Within PET-MAD-S 1.6 (machine-learned potential), trigonal Sc3CuRu2 (#164) is found to have a shear modulus (Hill average) of 48.06 GPa, a Young's modulus (Hill average) of 127.0 GPa, a highest zone-centre vibration of the computed cell of 254.0 cm⁻¹, an energy of mixing from ScRu and ScCu in the Pm-3m structure of -84.00 meV/atom, a Poisson's ratio (Hill average) of 0.321 and a longitudinal speed of sound in a polycrystal of 5.187 km/s.